Simulation summary

* ordered ZnSe0.25S0.75 (space group R3m): r2SCAN, without spin-orbit coupling, at 300 K electron DOS mass 0.18 m0, m*_DOS,h 2.08 m0
* AlGeTe3 (space group R-3): r2SCAN+rVV10, without spin-orbit coupling, at 300 K electron DOS mass 1.12 m0, m*_DOS,h 2.90 m0